First-principles data

- C4H7N8NaO3 (P-1), (001) surface, ending in O over NaH, from the bulk band edges: HSE06 hybrid DFT CBM depth below vacuum 2.66 eV
- monoclinic BaGa2Si2O8 (C2/c, #15), (110) surface, O-terminated, with Si beneath, from the bulk band edges: HSE06 hybrid DFT CBM depth below vacuum 2.56 eV
- rhombohedral BaNi3V2O8(OH)2 (R-3m, #166), (01-12) surface, H-terminated, with half a plane of Ni and O beneath, from the bulk band edges: HSE06 hybrid DFT CBM depth below vacuum 2.31 eV
- orthorhombic RuSi2 (Cmce, #64), (001) surface, terminated by 2 Si, with 2 Ru beneath, from the bulk band edges: HSE06 hybrid DFT CBM depth below vacuum 3.53 eV